First-principles data

| Crystal | Case | Method | Remark | Ionisation energy from the bulk band edge (polarisation's positive face) [eV] | Ionisation energy I from bulk E_v at the surface with negative bound charge [eV] |
|---|---|---|---|---|---|
| isolated slab with 5 metal-atom layers built from bulk ferroelectric Pca21 ZrO2 in the (111) orientation | polar along c, each face carrying 1 H2O per 46 Å² cell, with 1 H⁺ fewer on the positive face and 1 more on the negative face | one-shot HSE06 on r2SCAN+rVV10 orbitals and geometries | this method missed its lab check; sensitive to the arrangement of H; the k-mesh can miss a band edge | 7.60 | 7.57 |